Computed values

CuAu-ordered AgInSe2
functional: DFT (PBEsol)
bulk modulus B0: 55 GPa
lab value: AgInSe2 (chalcopyrite, I-42d): bulk modulus 42 GPa

Ca2TiSnO6 in P4/mmm
functional: rigid-ion Morse (force field)
bulk modulus B0: 167 GPa

Ge2SnTiO6 in P4/mmm
functional: SevenNet-l3i5 (machine-learned potential)
bulk modulus B0: 186 GPa

Sn2Ge2STe3 in Cm
functional: PET-MAD-S 1.6 (machine-learned potential)
bulk modulus B0: 28 GPa

Mn2GaAlPb2 in P4mm
functional: MACE-MPA-0 (machine-learned potential)
bulk modulus B0: 36 GPa

Fe6TeSe5 in R32
functional: MACE-MPA-0 (machine-learned potential)
remark: doubtful: it relaxed to a cell whose proportions differ from the given one's by over 8%
bulk modulus B0: 49 GPa

Al3P2As in Imm2
functional: PET-OMat-S (machine-learned potential)
bulk modulus B0: 77 GPa

Mn3Si in Pm-3m
functional: PW91
bulk modulus B0: 177 GPa